- O4PdSr2 in Pbam: r2SCAN shifted to the HSE06 gap calculated excess of the optical onset over the energy gap 0.28 eV, photon energy at which the direct absorption coefficient reaches 10 μm⁻¹ 3.42 eV, α_direct at λ = 589 nm 0.00 per μm, ideal solar cell efficiency for a 0.5 μm thick absorber with direct absorption only 11.8 %